Computed values

Calculations on the complex formed by an oxygen interstitial and substitutional zinc (O_{i}–Zn_{Si}) in silicon-I (charge -1, spin 1/2, about Cs symmetry, nucleus: Si with 4 Si at 2.36 to 2.37 Å, 3.87 Å from the atom with the most spin, mean of 2 alike) with HSE06 yield a Voronoi spin population of the atom of 0.026 electrons, a spin-up minus spin-down s occupation in the atom's PAW sphere of 0.003 electrons, a l = 1 component of the spin population in the atom's PAW sphere of 0.010 electrons and an atomic d spin population ρd (PAW sphere) of 0.001 electrons.
Calculations on the complex formed by a fluorine interstitial and a silicon-site vacancy (F_{i}–V_{Si}) in 4H-silicon carbide (space group P6_3mc) (4H polytype, charge -1, spin 1, on the hexagonal site of Si, about Cs symmetry, nucleus: C with 4 Si at 1.87 to 1.90 Å, 2.89 Å from the atom with the most spin, mean of 2 alike) with r2SCAN on HSE06 geometries yield a Voronoi spin population of the atom of 0.027 electrons.